First-principles data

| crystal | symmetry | case | theory | remark | substitutional energy [eV] |
|---|---|---|---|---|---|
| FeVO₄ (iron vanadate) | I-4m2, No. 119 | Sn-on-vanadium substitution, 1 out of 4 | r²SCAN | doubtful | 6.25 |
| L12 GeNi₃ | - | Pb-on-Ge substitution, 1 out of 8 | LAK | doubtful: it includes the strain energy of another functional's geometry | 2.20 |
| B₂Rh₃Y | P6/mmm, No. 191 | Cl-on-B substitution, 1 out of 12 | PET-OMat-S (machine-learned potential) | - | 1.73 |
| ilmenite-type CuO₃V | R-3, No. 148 | Pb-on-vanadium substitution, 1 out of 8 | HSE | doubtful: it includes the strain energy of another functional's geometry | 5.83 |
| A15 AlMo₃ | Pm-3n, No. 223 | Cr-on-Al substitution, 1 out of 8 | GGA-PBEsol | - | 1.81 |
| AlGaLa | P6₃/mmc, No. 194 | Si-on-Al substitution, 1 out of 8 | GGA-PBEsol | - | -0.62 |
| Ta3Nb5P8 | Cm | Bi substituting for P (site 4 of 8), 1 in 16 | r²SCAN | - | 4.16 |
| SrPdGe3 | I4mm | Cu substituting for Pd, 1 in 5 | r²SCAN | - | 1.09 |
| AgPS₄Zn | I-4, No. 82 | Ge-on-P substitution, 1 out of 5 | r²SCAN | - | 0.72 |
| Sr2TaN3 | C2/c | P substituting for N (site 1 of 4), 1 in 12 | SCAN | doubtful: it includes the strain energy of another functional's geometry | 1.40 |
| As₂PtRb₄ | R-3m, No. 166 | P-on-As substitution, 1 out of 8 | r²SCAN | - | 0.13 |
| L12 ZrRh3 | Pm-3m | Na substituting for Zr, 1 in 8 | HSE | doubtful | 5.03 |
| ordered Ti₅Ge₁.₅Si₁.₅ | P-62m, No. 189 | Ga-on-Si substitution, 1 out of 6 | r²SCAN | - | 0.75 |
| Ca₄In₂O | I4₁/amd, No. 141 | Pb-on-Ca substitution (13-fold site), 1 out of 16 | HSE | - | 1.04 |
| zinc-blende CdTe | F-43m | Fe substituting for Cd, 1 in 16 | SevenNet-l3i5 (machine-learned potential) | - | 1.58 |
| ordered Mg₀.₅Zn₀.₅S₀.₅Se₀.₅ | Cm, No. 8 | Al-on-Zn substitution (site 1 of 3), 1 out of 9 | vdW-DF2 | doubtful: it includes the strain energy of another functional's geometry | 0.51 |
| In4Ga2PAs5 | C2 | Pb substituting for In (next to 3 As and 1 P), 1 in 12 | DFT-LDA | doubtful: it includes the strain energy of another functional's geometry | 1.22 |
| Li2O | Fm-3m | P substituting for Li, 1 in 32 | MS-B86bl | doubtful: it includes the strain energy of another functional's geometry | 4.69 |
| NbS₃Se₃W₂ | P3m1, No. 156 | Sb-on-Nb substitution, 1 out of 4 | rVV10 | - | 4.36 |
| Mn5Si3-type Si₃Y₅ | - | Sb-on-Si substitution, 1 out of 12 | r²SCAN-L | doubtful: it includes the strain energy of another functional's geometry | -0.74 |
| GaGeMn | P4/nmm, No. 129 | Cd-on-Ge substitution, 1 out of 8 | GGA-PBEsol | - | 0.90 |
| In6AlP6As | P1 | S substituting for P (site 4 of 6), 1 in 12 | r²SCAN | doubtful | 0.35 |
| ordered Hf₀.₅Ti₂.₅NbN₄ | I4/mmm, No. 139 | vanadium-on-Ti substitution (site 1 of 2), 1 out of 10 | PET-OMat-S (machine-learned potential) | - | 1.63 |
| β-Sr2SiO4 | P21/c | Na substituting for Sr (8-fold site), 1 in 8 | r²SCAN | - | 4.95 |